Computed values

* LaNiZn (P-62m): r2SCAN G-modulus 24 GPa, E-modulus 65 GPa
* (0001)-oriented Hf2Mn3Ir surface (No. 166): RPBE ΔE_H (RPBE) -0.76 eV, ΔE_S (RPBE) -2.795 eV, RPBE adsorption energy difference E_ads(H) − E_ads(S) 2.04 eV
* MgB2C2 (Cmce): r²SCAN+rVV10 bulk modulus B 167 GPa
* (103)-oriented NbNi2B2 surface (No. 139): r2SCAN vacuum work function 4.59 eV
* (010)-oriented Ti3ZnN surface (No. 63): r2SCAN surface energy 1.94 J/m2
* (111)-oriented Pd3Zn surface (No. 139): r2SCAN surface energy 1.56 J/m2
* (10-10)-oriented NiAs-type PtSn surface, slab: large: RPBE RPBE Ead(CO) -0.37 eV
* IrPt (R-3m): r2SCAN E_f 0.09 eV per atom
* MgCu5 (No. 155), Cl interstitial (Cl_i): r2SCAN effective volume of one added chlorine atom 30.3 Å^3, change in total magnetic moment of the cell on adding one Cl atom 0.00 Bohr magnetons
* C4H10N2S (No. 14): r²SCAN+rVV10 crystal density 1.31 g cm⁻³, formation energy ΔEcp relative to the most competing phases 131 meV per atom, cohesive energy per atom 4.08 eV per atom
* Zr40Si10N21 (No. 38), no spin: r2SCAN computed energy gap 0.00 eV
* ZnGaPS (No. 160): HSE06 computed smallest direct gap 2.85 eV, computed band gap with SOC 2.74 eV